HSE06 run on diamond cubic Si (Fd-3m), Ni on Si's site, charge -2, spin 1, about C3v symmetry, nucleus: Si with 1 Ni at 2.26 Å and 3 Si at 2.35 to 2.37 Å, 2.26 Å from the atom with the most spin, mean of 3 alike (remark: the isotropic part lacks core polarization) finished: isotropic ²⁹Si hyperfine coupling a = -68.5 MHz, axial ²⁹Si hyperfine coupling b (A∥ = a + 2b) = -5.14 MHz